| Compound | Symmetry | System | Functional | Remark | Result |
|---|---|---|---|---|---|
| trigonal AlGaN2 | P3m1 | - | DFT-LDA | without LO-TO splitting | highest phonon wavenumber at q = 0 (without LO–TO splitting) 716 cm⁻¹ |
| Bi3InSe3Te3 | - | sheet | WC | - | computed smallest direct gap 0.907 eV |